Simulation summary

We ran the study of a defect (r2SCAN+rVV10, against HSE06's band edges) on interstitial H in As2Se3 (C2/m) and found that its defect's formation energy in mid-gap, under the growth that favours it is 1.35 eV.